Calculated properties

Task: estimate the LDA result for B20 MnSi (space group P2$_1$3).
Answer: magnetic moment per atom 0.31 μB per atom
Measurements on it find a saturation moment per atom of 0.2 μB (B20, spontaneous moment per Mn; helimagnetic in zero field).

Q: What does rVV10 give for VSe2 (space group R3m) (at 3 GPa)?
A: The magnetic moment per atom is 0.29 μB per atom.

Task: estimate the LDA result for NiCo2GeSi2 (space group P4mm).
Answer: magnetic moment per atom 0.00 μB per atom

Q: What does WC give for BaNiBiO6 (space group P312) (on the lattice of BaPtBiO6)?
A: The magnetic moment per atom is 0.11 μB per atom.

Task: estimate the r²SCAN result for tetragonal CuPd$_5$Ti$_2$ (space group I4/mmm).
Answer: magnetic moment per atom 0.15 μB per atom

Task: estimate the WC result for tetragonal HgMn$_4$SeTe$_4$ (space group I-4) (lattice parameters set to Cd$_4$HgSeTe$_4$ values).
Answer: magnetic moment per atom 2.00 μB per atom

Q: What does PBEsol+SOC give for cubic Mn$_3$Si (space group Pm-3n) (lattice parameters set to Mo$_3$Si values)?
A: The magnetic moment per atom is 1.88 μB per atom.

Task: estimate the optB88-vdW result for cubic CoGe$_2$ (space group Fm-3m) (lattice parameters set to CoSi$_2$ values).
Answer: magnetic moment per atom 0.00 μB per atom

Task: estimate the r²SCAN result for tetragonal Co$_4$FeGe$_3$ (space group P4/mmm).
Answer: magnetic moment per atom 0.99 μB per atom

Q: What does PBEsol+SOC give for tetragonal Ag$_2$CoO$_2$S$_2$Sr$_2$ (space group I4/mmm)?
A: The magnetic moment per atom is 0.25 μB per atom.

Task: estimate the HSE result for W3Fe (space group R-3m).
Answer: magnetic moment per atom 0.00 μB per atom

Task: estimate the r²SCAN+SOC result for tetragonal Co$_4$Zn (space group I4/m) (pressure: 16 GPa).
Answer: magnetic moment per atom 1.35 μB per atom